Computed values

PBEsol predicts that the (10-10) trigonal SnPt3Sc2 surface (P-3m1) (8.0 Å thick) has a work function of 4.09 eV.
HSEsol predicts that the (10-10) surface of ZrRhAs (P-62m) (17.2 Å film) (remark: doubtful: the cell's symmetry or starting geometry may have kept it from a lower structure) has a work function of 3.56 eV.